Computed values

With ωB97M-V/C-PCM//B3LYP-D4 with no outer waters and a literature proton hydration energy, we obtain for [Co(H2PO4)(H2O)5]2+ = [Co(HPO4)(H2O)5]+ + H+ (aqueous) (ligand, in any protonation state: phosphate) (remark: the same calculation in ωB97M-V/SMD missed its lab check) a pK_a at 25 °C of -5.3. Calculations on the proton dissociation step [Fe(NH3)(H2O)5]^3+ <=> [Fe(NH3)(OH)(H2O)4]^2+ + H^+ in water with PBE0-D3(BJ)/SMD//B3LYP-D4 with 12 explicit outer waters (remark: the same calculation in ωB97M-V/SMD missed its lab check; the method's mean absolute error on like measurements is 2.2 log units) yield a pK_a at 25 °C of 0.6. With PBE0-D3(BJ)/SMD//B3LYP-D4 with no outer waters and a literature proton hydration energy, we obtain for the aqueous equilibrium [VOF3(OH)(H2O)]⁻ ⇌ [VO2F3]²⁻ + H2O + H⁺ (remark: the same calculation in ωB97M-V/SMD missed its lab check; the method's mean absolute error on like measurements is 4.1 log units) a pK_a at 25 °C of 6.1. Calculations on the aqueous equilibrium [ZnF3(H2O)2]⁻ ⇌ [ZnF3(OH)]²⁻ + H2O + H⁺ with ωB97M-V/SMD//B3LYP-D4 with no outer waters and a literature proton hydration energy (remark: this method missed its lab check; the method's mean absolute error on like measurements is 4.1 log units) yield a pK_a at 25 °C of 9.3 and a standard molar Gibbs energy of reaction at 25 °C of 53.2 kJ mol⁻¹. With r2SCAN-D4/SMD//B3LYP-D4 with 12 explicit outer waters, we obtain for [W(OH)2(H2O)4]2+ = [W(OH)3(H2O)3]+ + H+ (aqueous) (remark: the same calculation in ωB97M-V/SMD missed its lab check; the method's mean absolute error on like measurements is 2.6 log units) a pK_a at 25 °C of 1.7. With LC-ωPBE-D3(BJ)/SMD//B3LYP-D4 with no outer waters and a literature proton hydration energy, we obtain for aqueous H⁺ dissociation ([MnCl2(H2O)4] = [MnCl2(OH)(H2O)]⁻ + 2 H2O + H⁺) (remark: the same calculation in ωB97M-V/SMD missed its lab check; the method's mean absolute error on like measurements is 4.1 log units) a pK_a at 25 °C of 10.0. With PBE0-D3(BJ)/SMD//B3LYP-D4 with 12 explicit outer waters, we obtain for the dissociation C5H9NO4 ⇌ C5H8NO4⁻ + H⁺ in water (ligand, in any protonation state: L-glutamate) (remark: the method's mean absolute error on like measurements is 1.6 log units) a pK_a at 25 °C of 2.3. With r2SCAN-D4/SMD//B3LYP-D4 with 12 explicit outer waters, we obtain for the aqueous-phase conversion of [Sn(OH)5(H2O)]⁻ to [Sn(OH)6]²⁻ with release of H⁺ (remark: the same calculation in ωB97M-V/SMD missed its lab check; the method's mean absolute error on like measurements is 2.6 log units) a pK_a at 25 °C of 7.7.